Calculated properties

compound  space group  experiment  method  result
antifluorite Mg₂Si  -  density 2 g/cm³ (300 K, X-ray)  r2SCAN  theoretical density 2.00 g/cm³; E_compound − E_competing phases -85 meV atom⁻¹; E_coh 2.90 eV/atom
erbium chromium oxide (ErCrO₃)  Pnma, no. 62  -  r2SCAN+U+rVV10  theoretical density 8.34 g/cm³; E_compound − E_competing phases -67 meV atom⁻¹
lanthanum gold zinc arsenide (LaAuZnAs₂)  P3m1, no. 156  -  r2SCAN+rVV10  theoretical density 8.16 g/cm³; E_compound − E_competing phases 48 meV atom⁻¹; E_coh 3.97 eV/atom; density of states at the Fermi level 0.03 per eV per atom
Zr₂ReFe₃ intermetallic  R-3m, no. 166  -  r2SCAN  theoretical density 9.59 g/cm³; E_compound − E_competing phases 41 meV atom⁻¹; E_coh 5.70 eV/atom; density of states at the Fermi level 0.84 per eV per atom
galena (PbS)  Fm-3m, no. 225  density 7.61 g/cm³ (298 K)  optB86b-vdW  theoretical density 7.52 g/cm³; E_compound − E_competing phases -315 meV atom⁻¹
GeAs₂  Pbam, no. 55  -  vdW-DF-cx  theoretical density 5.32 g/cm³; E_compound − E_competing phases -7 meV atom⁻¹
HfVW  Imma  -  r2SCAN  theoretical density 13.38 g/cm³; E_compound − E_competing phases 1 meV atom⁻¹; E_coh 6.44 eV/atom; density of states at the Fermi level 1.33 per eV per atom
hafnium gold nitride (Hf₃AuN)  Pm-3m, no. 221  -  r2SCAN+rVV10  theoretical density 14.85 g/cm³; E_compound − E_competing phases 115 meV atom⁻¹; E_coh 6.78 eV/atom; density of states at the Fermi level 0.47 per eV per atom